Calculated properties

surface of amorphous HfO2, initially clean, on which O atoms at an areal density of 7.5 nm⁻² have each been replaced with 2 Cl, 1.20 nm^2 surface supercell by rev-vdW-DF2//r2SCAN+rVV10 (remark: a rebuilt layer, which a real surface needn't reach; one patch of a glass that a learned potential made; the slab may be too thin) -> shift of the vacuum level from the unmodified surface (against the potential deep in the slab) 1.92 eV
Si(110) bearing one H per top Si atom, following adsorption of 1.6 HF per nm², 1.25 nm^2 surface supercell by HSE06//r2SCAN+rVV10 (remark: a rebuilt layer, which a real surface needn't reach; r2SCAN+rVV10 missed its lab check on level shifts) -> shift of the vacuum level from the unmodified surface (against the potential deep in the slab) 0.40 eV